Simulation summary

With r2SCAN+U, we obtain for Mn2CrTi3(PO4)6 (R3, rhombohedral) a mean Bader basin volume (Mn) of 11.6 Å³, a mean Bader basin volume (Cr) of 7.7 Å³, a mean Bader basin volume (Ti) of 7.2 Å³, a mean Bader basin volume (P) of 2.8 Å³ and a mean Bader basin volume (O) of 15.4 Å³.
With r²SCAN, we obtain for Au5In (R32, rhombohedral) a mean Bader basin volume (Au) of 18.6 Å³ and a mean Bader basin volume (In) of 15.2 Å³.